Calculated properties

With r2SCAN meta-GGA, we obtain for Y2AuAl (space group P4/mmm) a mean atomic volume of 23.5 Å^3/atom.
With r2SCAN meta-GGA, we obtain for Sc3Ir2 (space group P-3m1) a mean atomic volume of 19.5 Å^3/atom.
Calculations on CsRbNa2Br4 (space group P2/m) with r2SCAN+rVV10 yield a mean atomic volume of 33.7 Å^3/atom.
With r2SCAN meta-GGA, we obtain for FrAmF6 (space group R-3) a mean atomic volume of 20.0 Å^3/atom.